Crystal  Symmetry  Case  Theory  Remark  Result
Sr2AlNbO6  Fm-3m  Pb substituting for Al, 1 in 4  hybrid DFT (HSE06)  doubtful  net spin moment of the cell 0.000 μB; largest spin moment on one atom 0.000 μB
Sc2PdCu2  I4/mmm  (101) surface, 9.6 Å film  DFT-PBEsol  -  surface energy 1.90 J/m²